At the PBEsol + Kubo-Greenwood level, randomly placed Cr atoms on Mo sites in molybdenum (space group #229) (c = 6.0/100 per lattice site, FM starting guess, static ions, averaged over current directions, 1/ρ = 1/ρ_↑ + 1/ρ_↓) (remark: the extrapolation to zero broadening is over 20% unsure; spin mixing could raise it) shows a residual resistivity of 1.1 μΩ cm and a residual resistivity per defect concentration of 0.18 μΩ cm per % of sites.
According to r2SCAN + Kubo-Greenwood on PBEsol geometries, randomly placed Ti atoms on Al sites in aluminium (space group #225) (c = 2.9/100 per lattice site, no phonons, direction-averaged) has a residual resistivity of 14.3 μΩ cm and a residual resistivity per defect concentration of 5.0 μΩ cm per % of sites.
According to LDA + Kubo-Greenwood on PBEsol geometries, randomly placed Ti atoms on Ni sites in nickel monosilicide (space group #62) (Ni-site fraction 6%, overall site fraction 3.1/100, no phonons, direction-averaged) has a residual resistivity of 110 μΩ cm and a residual resistivity per defect concentration of 35 μΩ cm per % of sites.
At the r2SCAN + Kubo-Greenwood on PBEsol geometries level, randomly placed As atoms on Rh sites in Rh (space group Fm-3m) (2.9 per 100 lattice sites, atoms at rest, averaged over directions) shows a residual resistivity of 11.2 μΩ cm and a residual resistivity per defect concentration of 3.9 μΩ cm per % of sites.
According to LDA + Kubo-Greenwood on PBEsol geometries, randomly placed Cl atoms on Si sites in rhodium monosilicide (space group #62) (Si-site fraction 12%, overall site fraction 6.0/100, no phonons, direction-averaged) (remark: the host has few or slow carriers, so it may be off severalfold; a cell changed shape, which a film might not allow) has a residual resistivity of 255 μΩ cm and a residual resistivity per defect concentration of 42 μΩ cm per % of sites.
At the LDA + Kubo-Greenwood on PBEsol geometries level, randomly placed Nb atoms on Al sites in copper dialuminide (space group #140) (Al-site fraction 4%, overall site fraction 2.9/100, no phonons, direction-averaged) (remark: many defects may have changed form on relaxing) shows a residual resistivity of 42.9 μΩ cm and a residual resistivity per defect concentration of 15 μΩ cm per % of sites.
At the PBEsol + Kubo-Greenwood level, randomly placed Rh atoms on Ru sites in ruthenium monoaluminide (space group #221) (Ru-site fraction 50%, overall site fraction 25.0/100, no phonons, direction-averaged) shows a residual resistivity of 12.4 μΩ cm and a residual resistivity per defect concentration of 0.50 μΩ cm per % of sites.
According to r2SCAN + Kubo-Greenwood on PBEsol geometries, randomly placed Re atoms on Ni sites in nickel monoaluminide (space group #221) (Ni-site fraction 24%, overall site fraction 11.8/100, no phonons, direction-averaged) has a residual resistivity of 84.2 μΩ cm and a residual resistivity per defect concentration of 7.1 μΩ cm per % of sites.